Computed values

Mo2Se3Te (P3m1), P3m1 order with 24% unlike pairs / SevenNet-0+D3(BJ) (machine-learned potential) / E_rel (reference: P3m1 ordering, 6% unlike pairs) -0.001 meV per atom